* hydroxylated α-Al₂O₃(0001) (15.3 bridging OH/nm²), ordered monolayer of the aminosilane C15H33NSi (O-H* + R-SiMe2(NMe2) → O-SiMe2R* + HNMe2, R = undec-10-enyl), surface density 3.41 molecules per nm², 2 in each cell: rev-vdW-DF2 N_gauche in the tails 0 per cell, number of adsorbate–surface bonds averaged over the molecules 1 per molecule, average Si–O bond length (molecule–surface) 1.68 Å
* clean RuAl(110), ordered monolayer of the alkyne C6H10 (R-C≡CH → RCC* + ½ H2, R = butyl), surface density 3.99 molecules per nm², 1 in each cell: rev-vdW-DF2 (remark: r2SCAN+rVV10's magnetism here may be an artefact) N_gauche in the tails 0 per cell, number of adsorbate–surface bonds averaged over the molecules 6 per molecule, average C–Al bond length (molecule–surface) 2.04 Å, average C–Ru bond length (molecule–surface) 2.17 Å
* clean TiN(100), ordered monolayer of the carboxylic acid C12H24O3 (R-COOH → RCOO* + ½ H2, R = 11-hydroxyundecyl), surface density 4.48 molecules per nm², 2 in each cell: rev-vdW-DF2 N_gauche in the tails 0 per cell, number of adsorbate–surface bonds averaged over the molecules 2 per molecule, average O–Ti bond length (molecule–surface) 2.07 Å
* bare tetragonal SrTiO3(001), TiO2-ended, ordered monolayer of the phosphonic acid C12H27O3P (R-PO(OH)2 → RPO3H* + H*, R = dodecyl, H* on a surface anion), surface density 4.95 molecules per nm², 3 in each cell: rev-vdW-DF2 (remark: a proton has passed between the heads, so the equation gives their average form) N_gauche in the tails 0 per cell, number of adsorbate–surface bonds averaged over the molecules 1.33 per molecule, average O–Ti bond length (molecule–surface) 1.98 Å
* clean ZrN(100), ordered monolayer of the carboxylic acid C5H10O2 (R-COOH → RCOO* + ½ H2, R = butyl), surface density 3.18 molecules per nm², 1 in each cell: rev-vdW-DF2 N_gauche in the tails 0 per cell, number of adsorbate–surface bonds averaged over the molecules 2 per molecule, average O–Zr bond length (molecule–surface) 2.21 Å
* unmodified platinum (111), ordered monolayer of the alkyne C12H5F17 (R-C≡CH → RCC* + ½ H2, R = 1H,1H,2H,2H-perfluorodecyl), surface density 3 molecules per nm², 1 in each cell: rev-vdW-DF2 N_gauche in the tails 0 per cell, number of adsorbate–surface bonds averaged over the molecules 4 per molecule, average C–Pt bond length (molecule–surface) 2.06 Å
* rutile TiO₂, clean (110) surface, ordered monolayer of the carboxylic acid C5H10O2 (R-COOH → RCOO* + H*, R = butyl, H* on a surface anion), surface density 3.49 molecules per nm², 2 in each cell: rev-vdW-DF2 (remark: sensitive to the slab's thickness; protons moved, so the layer isn't quite the equation's product) N_gauche in the tails 0 per cell, number of adsorbate–surface bonds averaged over the molecules 1.5 per molecule, average O–Ti bond length (molecule–surface) 2.11 Å
* bare wurtzite ZnO(10-10), ordered monolayer of the carboxylic acid C5H10O2 (R-COOH → RCOO* + H*, R = butyl, H* on a surface anion), surface density 4.47 molecules per nm², 3 in each cell: rev-vdW-DF2 N_gauche in the tails 0 per cell, number of adsorbate–surface bonds averaged over the molecules 1.33 per molecule, average O–Zn bond length (molecule–surface) 1.96 Å
* bare GaN(10-10), ordered monolayer of the phosphonic acid C4H11O3P (R-PO(OH)2 → RPO3H* + H*, R = butyl, H* on a surface anion), 3.04 molecules per nm², 1 per cell: rev-vdW-DF2 (remark: protons moved, so the layer isn't quite the equation's product) N_gauche in the tails 0 per cell, number of adsorbate–surface bonds averaged over the molecules 2 per molecule, average O–Ga bond length (molecule–surface) 1.85 Å
* unmodified cobalt (0001), ordered monolayer of the carboxylic acid C12H25NO2 (R-COOH → RCOO* + ½ H2, R = 11-aminoundecyl), surface density 3.81 molecules per nm², 1 in each cell: rev-vdW-DF2 N_gauche in the tails 0 per cell, number of adsorbate–surface bonds averaged over the molecules 2 per molecule, average O–Co bond length (molecule–surface) 1.97 Å